First-principles data

* hexagonal Ca₅Ir₃O₁₂ [P6̄2m, no. 189]: vdW-DF2 density of states within about 0.4 eV of the Fermi level 0.556 states/eV per atom
* AuSb2S2 [P-1], Zn substituting for Au, 1 in 6: hybrid DFT (HSE06) density of states within about 0.4 eV of the Fermi level 0.190 states/eV per atom
* triclinic Zr₈OsRu [P1̄, no. 2]: hybrid DFT (HSE06) density of states within about 0.4 eV of the Fermi level 0.839 states/eV per atom, energy of mixing from Zr4Ru and Zr4Os in the I4/m structure -0.645 meV/atom
* Ti5Ga2Sn [Fmmm], neutral Sn vacancy, 32-atom cell: DFT (PBEsol) density of states within about 0.4 eV of the Fermi level 1.113 states/eV per atom
* NiAs-type SnCu, As_{Cu}, 25% As substitution: HSEsol density of states within about 0.4 eV of the Fermi level 0.341 states/eV per atom
* orthorhombic Sr₂AuAg₃Al₄ [C222, no. 21], Sn_{Al} (site 2 of 3), 1-in-12 replacement: HISS density of states within about 0.4 eV of the Fermi level 0.350 states/eV per atom
* ZrCoSi3 [Cmmm], neutral Co vacancy, 50-atom cell: DFT (r2SCAN) density of states within about 0.4 eV of the Fermi level 0.290 states/eV per atom
* trigonal Hf₆VAs₂ [P31m, no. 157]: r²SCAN+SOC density of states within about 0.4 eV of the Fermi level 0.710 states/eV per atom